| Crystal | Symmetry | Theory | Result |
|---|---|---|---|
| hexagonal SrGaSn | P6_3/mmc | r2SCAN | shear modulus 30.3 GPa; modulus of elasticity in tension 73.5 GPa; Poisson coefficient 0.21; mass density 5.38 g/cc; bulk modulus under hydrostatic loading 41.0 GPa; universal anisotropy index A^U 0.56 |
| orthorhombic BaMg2P2 | Fddd | r²SCAN+rVV10 | m_e* 0.34 m_e |
| hexagonal K6ZnS4 | P6_3mc | r²SCAN+rVV10 | energy spacing of the two uppermost valence bands 0.00 eV |
| SrMgZnIn2 | I-4m2 | r2SCAN | real part of the dielectric constant at a wavelength of 633 nm -0.86; imaginary part of the dielectric function at 633 nm 23 |
| tetragonal NbVW6 | P4/mmm | r2SCAN | intraband plasma frequency 6.80 eV; r.m.s. Fermi speed 8.50 ×10⁵ m/s; ρ_0λ product 9.80 ×10⁻¹⁶ Ω m²; plasma frequency along the direction where it is lowest 6.76 eV; largest principal value of ω_p 6.89 eV; resistivity–mean free path product along the best axis 9.57 ×10⁻¹⁶ Ω m² |
| monoclinic Bi5Sb2O12 | C2/m | r2SCAN | per-atom electron population of the occupied Sb(5p) states 1.1; centroid of the occupied Sb 5p PDOS (E_F = 0) -7.88 eV; per-atom electron population of the occupied O(2p) states 4.8; centroid of the occupied O 2p PDOS (E_F = 0) -5.47 eV |
| tetragonal AgIn2GaSn | P4/nmm | r2SCAN | average Bader volume of Ag 21.8 Å³; average Bader volume of In 23.6 Å³; average Bader volume of Ga 20.2 Å³; average Bader volume of Sn 26.8 Å³ |
| CeAuGe | P63/mmc | r2SCAN | magnetisation μ_0M 0.17 T; Fermi-level spin polarization 75 % |
| KNaTeF6 | P312 | r2SCAN | energy spacing of the two uppermost valence bands 2.73 eV |
| orthorhombic Ag3Ga | Imm2 | r2SCAN | closest Ag–Ga contact distance 2.78 Å |
| RaAsS3 | P21/c | r²SCAN+rVV10 | convex hull distance ΔE_hull 1 meV atom⁻¹; E_coh 3.94 eV/atom; mass density 4.65 g/cc; formation energy per atom including spin-orbit coupling -1.141 eV/atom |
| tetragonal Pr6Fe13Pb | I4/mcm | r2SCAN | maximum atomic-sphere spin moment excluding 4f moments 2.91 μB; energy by which the best altermagnetic configuration is favored over the best non-altermagnetic one -177 meV per magnetic atom |
| monoclinic Ag3BrCl3 | P2_1/m | r²SCAN+rVV10 | Ag 4d contribution to N(E_F) in states per eV per Ag atom 0.54; Br 4p contribution to N(E_F) in states per eV per Br atom 0.96; Cl 3p contribution to N(E_F) in states per eV per Cl atom 0.45 |
| CaCu5-type ThCo5 | - | r2SCAN | average Th Bader charge 1.61 e; average Co Bader charge -0.32 e |
| cubic Nb6AuIn | Pm-3 | r2SCAN | average Nb Bader charge 0.42 e; average Au Bader charge -1.72 e; average In Bader charge -0.81 e |
| monoclinic Ag2SnTe2 | C2/c | r²SCAN+rVV10 | hole effective mass at 7 degrees from the crystallographic c direction 0.060 m_e; hole effective mass along the b axis 0.66 m_e; hole eff. mass (7° from bc-plane normal) 0.78 m_e |